Compound  Symmetry  Theory  Result
tetragonal Mg5Ga4Ge  P4/mmm  r²SCAN  mean Mg Bader volume 6.7 Å^3; mean Ga Bader volume 30.4 Å^3; mean Ge Bader volume 30.4 Å^3
Nb2RhIrSn2  Pm  r²SCAN  mean Nb Bader volume 15.4 Å^3; mean Rh Bader volume 21.6 Å^3; mean Ir Bader volume 24.5 Å^3; mean Sn Bader volume 20.7 Å^3
cubic Y6Pd13Al4  Im-3m  r²SCAN  mean Y Bader volume 15.2 Å^3; mean Pd Bader volume 22.7 Å^3; mean Al Bader volume 10.0 Å^3
orthorhombic Rb3NbS4  Pnma  r2SCAN+rVV10  mean Rb Bader volume 28.6 Å^3; mean Nb Bader volume 14.3 Å^3; mean S Bader volume 37.8 Å^3
LaIn2Ge  P4/mmm  r²SCAN  mean La Bader volume 22.7 Å^3; mean In Bader volume 25.9 Å^3; mean Ge Bader volume 26.8 Å^3
monoclinic HfZrPd2Sn2  Pm  r²SCAN  mean Hf Bader volume 15.5 Å^3; mean Zr Bader volume 15.5 Å^3; mean Pd Bader volume 23.2 Å^3; mean Sn Bader volume 25.0 Å^3
monoclinic Cs2HAsO4·2H2O  P21/c  r²SCAN  mean Cs Bader volume 35.8 Å^3; mean H Bader volume 1.7 Å^3; mean As Bader volume 8.3 Å^3; mean O Bader volume 18.7 Å^3
tetragonal Mn4Pd5Pt4  I4/m  r²SCAN  mean Mn Bader volume 10.5 Å^3; mean Pd Bader volume 15.9 Å^3; mean Pt Bader volume 17.9 Å^3
Ca3Zn3Ga8  Immm  r²SCAN  mean Ca Bader volume 13.8 Å^3; mean Zn Bader volume 17.6 Å^3; mean Ga Bader volume 21.1 Å^3
orthorhombic Y2TeS2  Immm  r2SCAN+rVV10  mean Y Bader volume 15.1 Å^3; mean Te Bader volume 52.9 Å^3; mean S Bader volume 32.8 Å^3
orthorhombic Sr2AgSi3  Fmmm  r²SCAN  mean Sr Bader volume 19.6 Å^3; mean Ag Bader volume 26.4 Å^3; mean Si Bader volume 25.9 Å^3
tetragonal SrAu3Be  P4/nmm  r²SCAN  mean Sr Bader volume 17.8 Å^3; mean Au Bader volume 26.5 Å^3; mean Be Bader volume 2.8 Å^3
Mg5In6Ga  Immm  r²SCAN  mean Mg Bader volume 8.1 Å^3; mean In Bader volume 34.1 Å^3; mean Ga Bader volume 25.5 Å^3
tetragonal ordered AlSb0.5As0.5  P-4m2  r2SCAN+rVV10  mean Al Bader volume 8.6 Å^3; mean Sb Bader volume 46.1 Å^3; mean As Bader volume 39.9 Å^3
orthorhombic K2CuTaS4  Fddd  r2SCAN+rVV10  mean K Bader volume 22.0 Å^3; mean Cu Bader volume 13.9 Å^3; mean Ta Bader volume 14.1 Å^3; mean S Bader volume 33.3 Å^3
tetragonal Rh5Pt3  P4/mmm  r²SCAN  mean Rh Bader volume 13.5 Å^3; mean Pt Bader volume 15.7 Å^3